Simulation summary

[PBE+U] cubic Cu4OS(110) surface in P-43m, no. 215, 6.4 Å film: VBM depth below vacuum = 5.28 eV
[PBE+D3] 3C-silicon carbide(110) surface, 15.5 Å film, hydrogen-capped: VBM depth below vacuum = 5.06 eV
[DFT (PBE)] InGaAlAs3, slab model of the (11-20) surface, about 8 Å thick (on the ordered crystal's own axes), with Sb for the outermost As: VBM depth below vacuum = 4.81 eV
[DFT (r2SCAN)] Hf6S10TeSe, sheet: VBM depth below vacuum = 5.98 eV
[HSE06@PBE] wurtzite magnesium sulphide(10-10) surface, 13.9 Å film: VBM depth below vacuum = 7.08 eV
[PBE+D3(BJ)] tetragonal lanthanum copper oxysulfide(100) surface in P4/nmm, no. 129, 6.0 Å film: VBM depth below vacuum = 3.62 eV
[DFT (r2SCAN)] trigonal stannic oxide(0001) surface in P3_221, no. 154, 12.5 Å film: VBM depth below vacuum = 7.58 eV [measured: SnO2 (P42/mnm): ionisation energy = 7.9 eV]
[DFT (PBEsol)] GaAlSbAs in R3m, (11-20) surface, 8.3 Å film: VBM depth below vacuum = 4.92 eV
[DFT (PBEsol)] Ga4Te2SeS, 2D slab (remark: doubtful): VBM depth below vacuum = 5.60 eV
[DFT (PBE)] monoclinic Ge2Si3(100) surface in C2/m, no. 12, 11.4 Å film, hydrogen-capped: VBM depth below vacuum = 4.68 eV
[rSCAN] orthorhombic barium iodide(001) surface in Pnma, no. 62, 5.4 Å film: VBM depth below vacuum = 7.08 eV
[HSEsol] In3GaTe4 in I-42m, (100) surface, 12.4 Å film: VBM depth below vacuum = 5.37 eV